First-principles data

Li₃Ta₈Ir₈Al₃Sn₅ (Pmm2, #25) | DFT-PBEsol | magnetic moment 0.00 μB per atom
IrGe₄As₃ (P1, #1) | r2SCAN+rVV10 | magnetic moment 0.00 μB per atom
LiSrBiMoO₆ (R3, #146) | DFT-r2SCAN | magnetic moment 0.00 μB per atom
NiVO₃ (P-1, #2) | DFT-r2SCAN | magnetic moment 0.00 μB per atom